First-principles data

compound; case; functional; remark; result
a-InGaZnO4 slab with a surface OH concentration of 6.9 per nm²; "reaction O-ZnMe* + H2O → O-Zn(OH)* + CH4 (co-reactant's ligand exchange; following O-H* + ZnMe2 → O-ZnMe* + CH4; the grafted Zn is bonded to two O of the surface), 1.16 nm² cell"; r2SCAN+rVV10; one patch of a glass that a learned potential made; Zn–O interatomic distance for the new bond in the product structure 1.88 Å
hydroxylated wurtzite ZnO(0001), with 5.6 bridging OH per nm²; reaction OH* + MeOH → OMe* + H2O (surface group's replacement), 1.08 nm² cell; r2SCAN+rVV10; "the polar slab has an unscreened field; the product isn't quite the equation's"; interatomic distance of the newly created Zn-O bond in the reaction product 1.91 Å